Simulation summary

| Crystal | System | Theory | Remark | Result |
|---|---|---|---|---|
| elementary step SiH3Cl* → SiH3* + Cl* on NbSi2(10-12) (Si termination) with CH3O pre-adsorbed at 7.8 per nm² | 1.53 nm² cell | rev-vdW-DF2 | the saddle has no imaginary mode on a rigid slab; the surface itself rearranges; the layer rearranges into a higher form than its reference, and a lower one may exist; the barrier may be too low, as DFT didn't follow the whole path | TS Si···Cl distance (bond cleavage) 3.04 Å; net Bader charge of the adsorbate at the transition state -1.02 e; zero-point energy contribution to the forward activation barrier -0.02 eV |
| the reaction SiHCl3* → SiHCl2* + Cl* on Si-terminated C54-TiSi2(111) precovered with 8.8 Si per nm² | 1.36 nm² cell | rev-vdW-DF2 | - | TS Si···Cl distance (bond cleavage) 2.34 Å; TS imaginary mode frequency with a frozen slab (absolute value) 159 cm^-1; net Bader charge of the adsorbate at the transition state -0.26 e; zero-point energy contribution to the forward activation barrier -0.04 eV |